First-principles data

Calculations on W on Mg's site in MgAl2O4 spinel in Fd-3m with r²SCAN (remark: the spin is unsure) yield a local magnetic moment on the W atom in charge state +3, within its PAW sphere of 0.81 μ_B, a local magnetic moment on the W atom in charge state +2, within its PAW sphere of 1.67 μ_B, a local magnetic moment on the W atom in charge state +1, within its PAW sphere of 2.37 μ_B, a local magnetic moment on the W atom in charge state 0, within its PAW sphere of 3.02 μ_B and a local magnetic moment on the W atom in charge state -2, within its PAW sphere of 3.04 μ_B.